Calculated properties

At the r2SCAN meta-GGA level, a nearest-neighbor H_i–Ga_Si pair in c-silicon (charge 0) (remark: such values missed their lab check; one k-point can split like atoms by about 0.3 eV; the frozen core may make Si's shifts 10 to 20% too large) shows a mean Si 2p BE shift vs. defect-free bulk in the initial-state approximation (3 atoms 4.2 Å from the defect centre, lower-valued of 2 groups at this distance) of -0.06 eV, a Si 2p BE(defective) − BE(pristine), initial state only, 2-atom mean for the higher-valued of 2 kinds of site at 4.2 Å from the defect centre of 0.05 eV and an initial-state Si 2p core-level binding-energy shift relative to the perfect crystal, averaged over 2 atoms 4.4 Å from the defect center of 0.06 eV.